Calculated properties

With r²SCAN, we obtain for ZnSe (F-43m) with As replacing 3.12% of the Se atoms (6.9×10²⁰ cm⁻³) (periodic array of neutral dopants, at the undoped r2SCAN lattice, no spin-orbit coupling) (remark: the same calculation in HSE06 missed its lab check) a calculated change in the band gap (undoped host with as many holes in jellium) of 0.019 eV, a rise of the absorption edge (undoped host with as many holes in jellium) of 0.290 eV, an optical effective mass (undoped host with as many holes in jellium) of 0.698 m_e and a unscreened plasma energy (undoped host with as many holes in jellium) of 1.16 eV. With TASK on r2SCAN geometries, we obtain for ZnSe (F-43m) with Na on 6.25% of the Zn sites (1.4×10²¹ cm⁻³) (periodic array of neutral dopants, at the undoped r2SCAN lattice, no spin-orbit coupling) (remark: the same calculation in HSE06 missed its lab check) a calculated change in the band gap (undoped host with as many holes in jellium) of 0.046 eV, a rise of the absorption edge (undoped host with as many holes in jellium) of 0.470 eV, an optical effective mass (undoped host with as many holes in jellium) of 0.723 m_e and a unscreened plasma energy (undoped host with as many holes in jellium) of 1.62 eV. With TASK on r2SCAN geometries, we obtain for AlAs:Si (F-43m, [Si] = 1.4×10²¹ cm⁻³, 6.25% of the Al sublattice) (periodic array of neutral dopants, at the undoped r2SCAN lattice, no spin-orbit coupling) (remark: the same calculation in HSE06 missed its lab check) a calculated change in the band gap (undoped host with as many electrons in jellium) of -0.101 eV, an optical effective mass (undoped host with as many electrons in jellium) of 0.408 m_e and a unscreened plasma energy (undoped host with as many electrons in jellium) of 2.15 eV. Calculations on hexagonal GaN (P63mc) with Zr substituting for 2.78% of the Ga atoms (1.2×10²¹ cm⁻³) (periodic array of neutral dopants, at the undoped r2SCAN lattice, no spin-orbit coupling) with LAK on r2SCAN geometries (remark: the same calculation in HSE06 missed its lab check) yield a calculated change in the band gap (undoped host with as many electrons in jellium) of -0.022 eV, a rise of the absorption edge (undoped host with as many electrons in jellium) of 1.471 eV, an optical effective mass (undoped host with as many electrons in jellium) of 0.459 m_e and a unscreened plasma energy (undoped host with as many electrons in jellium) of 1.91 eV. With HSE06 on r2SCAN geometries, we obtain for InSb (F-43m) with Si replacing 6.25% of the In atoms (9.0×10²⁰ cm⁻³) (periodic array of neutral dopants, at the undoped r2SCAN+rVV10 lattice, no spin-orbit coupling) (remark: this method missed its lab check) a calculated change in the band gap (undoped host with as many electrons in jellium) of -0.036 eV. With LAK on r2SCAN+rVV10 geometries, we obtain for HfS2 (P-3m1) with Ta replacing 11.1% of the Hf atoms, i.e. 1.7×10²¹ Ta atoms per cm³ (bulk layered crystal, periodic array of neutral dopants, at the undoped r2SCAN+rVV10 lattice, no spin-orbit coupling) (remark: the same calculation in HSE06 missed its lab check) a calculated change in the band gap (undoped host with as many electrons in jellium) of 0.033 eV, an optical effective mass (undoped host with as many electrons in jellium) of 0.751 m_e and a unscreened plasma energy (undoped host with as many electrons in jellium) of 1.74 eV. With r²SCAN, we obtain for ZnO (P63mc) with Mo on 6.25% of the Zn sites (2.6×10²¹ cm⁻³) (periodic array of neutral dopants, at the undoped r2SCAN lattice, site symmetry m, no spin-orbit coupling) (remark: the same calculation in HSE06 missed its lab check; another form is close in energy, and other methods may prefer it) a calculated change in the band gap (undoped host with as many electrons in jellium) of -0.057 eV, a rise of the absorption edge (undoped host with as many electrons in jellium) of 1.958 eV, an optical effective mass (undoped host with as many electrons in jellium) of 0.583 m_e and a unscreened plasma energy (undoped host with as many electrons in jellium) of 2.50 eV. Calculations on AlAs (F-43m) with Si replacing 1.56% of the Al atoms (3.4×10²⁰ cm⁻³) (periodic array of neutral dopants, at the undoped r2SCAN lattice, no spin-orbit coupling) with TASK on r2SCAN geometries (remark: the same calculation in HSE06 missed its lab check) yield a calculated change in the band gap (undoped host with as many electrons in jellium) of -0.028 eV, an optical effective mass (undoped host with as many electrons in jellium) of 0.358 m_e and a unscreened plasma energy (undoped host with as many electrons in jellium) of 1.15 eV.